Simulation summary

According to r2SCAN+rVV10, the orthorhombic Y3As2S(103) surface (Immm) has a work function of 3.00 eV.

According to r2SCAN, orthorhombic Mg5CuAu6 (Immm) has a shear modulus of 31 GPa and a Young's modulus of 84 GPa.

According to r2SCAN+U, monoclinic Mn3Cr(PO4)4 (Pm) has a magnetic moment of 0.04 μB/atom.

According to TASK, Sr3AsP2 (P-62m) has a calculated excess of the least direct gap over the band gap in TASK of 0.62 eV.

According to r2SCAN, the cubic V3InN(110) surface (Pm-3m) has a surface energy of 2.17 J/m2.

According to HSE06, trigonal Y2ScN3 (P-3m1) has a calculated least direct gap of 1.63 eV.

At the r2SCAN+rVV10, averaged at 300 K level, tetragonal HfSn2O4 (P42/mbc) shows a mean hole mass of 2.21 mₑ.

According to PBEsol, cubic TiNi2 (Fd-3m) has a density of 7.57 g/cm³, an energy above competing phases of 99 meV/atom and a states at Fermi level of 1.29 per eV per atom.

At the HSE06 level, B20 RuSi shows a lattice thermal conductivity in its best direction at 300 K by the Boltzmann equation in HSE06 of 19.63 W/(m K).

According to r2SCAN, Sc2V4O9 (P-3c1) has a volume of 10.6 Å³/atom.

According to DD-RSH-CAM with spin-orbit coupling, Rb3AlO3 (C2/m) has a calculated excess of the least direct gap over the band gap by DD-RSH-CAM of 0.00 eV.

According to r2SCAN, monoclinic Cu2Ga2TeS3 (C2) has a lattice thermal conductivity in its best direction at 300 K by the Boltzmann equation in r2SCAN of 8.55 W/(m K).

At the r2SCAN+rVV10 level, orthorhombic K2CuAs (Cmcm) shows a formation energy of -0.45 eV/atom.

According to Boltzmann equation in the hybrid HSE06+D3, tetragonal LiHgVO4 (P-421m) has a ratio of the best direction's lattice thermal conductivity to the worst's at 300 K by the Boltzmann equation in HSE06 of 3.55, a share of the lattice thermal conductivity that is tunnelling between modes at 300 K by the Boltzmann equation in HSE06 of 12.85 %, a mean width of the phonons, as a share of their frequency, at 300 K by the Boltzmann equation in HSE06 of 3.15 %, a lattice thermal conductivity in its worst direction at 300 K by the Boltzmann equation in HSE06 of 1.17 W/(m K), a mean lattice thermal conductivity at 300 K by the Boltzmann equation in HSE06 of 3.17 W/(m K) and a mean lattice thermal conductivity in HSE06 at 300 K in grains of 50 nm of 2.4 W/(m K).

According to r2SCAN, orthorhombic LaNi2AsN (Cmcm) has a magnetic moment of 0.00 μB/atom.

According to r2SCAN, hexagonal Hf2CdN (P63/mmc) has a bulk modulus of 144 GPa.

According to r2SCAN+rVV10, orthorhombic SrCu2GeSe4 (Ama2) has a formation energy of -0.81 eV/atom.

According to r2SCAN, orthorhombic Ta3Mo (Immm) has a root-mean-square Fermi velocity of 5.63 10⁵ m/s, a plasma frequency along a of 7.66 eV, a plasma frequency along b of 6.31 eV and a plasma frequency along c of 5.09 eV.

According to an optimally tuned hybrid (PBE-based, with a spin-orbit correction), Cs5Ga3Se7 (C2/m) has a calculated excess of the least direct gap over the band gap, by the optimally tuned hybrid of 0.00 eV.

According to Boltzmann equation in r2SCAN, CdZn2S3 (Imm2) (temperature: 300) has a mean lattice thermal conductivity at 300 K by the Boltzmann equation in r2SCAN of 13.06 W/(m K), a lattice thermal conductivity in its worst direction at 300 K by the Boltzmann equation in r2SCAN of 11.91 W/(m K), a ratio of the best direction's lattice thermal conductivity to the worst's at 300 K by the Boltzmann equation in r2SCAN of 1.17 and a mean width of the phonons, as a share of their frequency, in r2SCAN at 300 K of 1.4 %.

According to r2SCAN, cubic Bi12SbO20 (I23) has a density of 8.91 g/cm³, an energy above competing phases of 48 meV/atom, a cohesive energy of 3.90 eV/atom and a states at Fermi level of 0.25 per eV per atom.

According to r2SCAN+U, Bi4MnFe3O12 (P1) has a free path beyond which half of the heat is carried at 300 K by the Boltzmann equation in r2SCAN+U of 47.5 nm and a share of the heat-carrying phonons' scattering that is by four-phonon collisions at 300 K by the Boltzmann equation in r2SCAN+U of 14.0 %.

At the r2SCAN+rVV10 level, monoclinic Mg2HgTe3 (Cc) shows a lattice thermal conductivity in its best direction at 300 K by the Boltzmann equation in r2SCAN of 1.28 W/(m K).

At the G0W0 from r2SCAN, before the exciton level, monoclinic Al5As3S3 (Cm) shows a calculated band gap by G0W0, before the exciton of 2.94 eV.